First-principles data

With r2SCAN+rVV10, we obtain for Fm$\bar{3}$m cesium fluoride (110)/Pm$\bar{3}$m barium stannate (110), lattice match 3 a work of separation of 0.926 J/m^2, a shortest film–substrate distance of 2.55 Å and an interface dipole potential step ΔV of -1.94 eV. With r2SCAN+rVV10, we obtain for Fm$\bar{3}$m silver chloride (100)/R$\bar{3}$m SnSb$_2$Te$_4$(0001), lattice match 2 a work of separation of 0.430 J/m^2, a shortest film–substrate distance of 2.95 Å and an interface dipole potential step ΔV of 0.757 eV. Calculations on P$\bar{4}$3m copper tantalum selenide (110)/P6$_3$/mmc tungsten diselenide (0001) with r2SCAN+rVV10 yield a work of separation of 0.335 J/m^2, a shortest film–substrate distance of 2.37 Å and an interface dipole potential step ΔV of 0.513 eV. With r2SCAN+rVV10, we obtain for Pm$\bar{3}$m SrTl(100)/Fm$\bar{3}$m hafnium carbide (100) a work of separation of 1.46 J/m^2, a shortest film–substrate distance of 2.35 Å and a contact potential across the interface of -0.303 eV. Calculations on Fm-3m TiN(100) on I41/a HfGeO4(001) with r2SCAN+rVV10 (remark: this method failed a lab check: work of separation) yield a work of separation of 1.23 J/m^2. With r2SCAN+rVV10, we obtain for I4/mmm indium(101)/P$\bar{3}$m1 Sb$_2$Te(0001) a work of separation of 0.536 J/m^2, a shortest film–substrate distance of 3.05 Å and a contact potential across the interface of -0.318 eV. Calculations on F-43m HoNiSb(110) on Fd-3m Ge(110), fit 2 with r2SCAN+rVV10 yield a work of separation of 1.80 J/m^2, a shortest film–substrate distance of 2.34 Å and an interface dipole potential step ΔV of -0.990 eV. Calculations on Fm$\bar{3}$m aluminum(100)/I4/mmm hafnium dihydride (101), lattice match 2 with r2SCAN+rVV10 yield a work of separation of 2.23 J/m^2, a shortest film–substrate distance of 2.17 Å and a contact potential across the interface of 0.540 eV.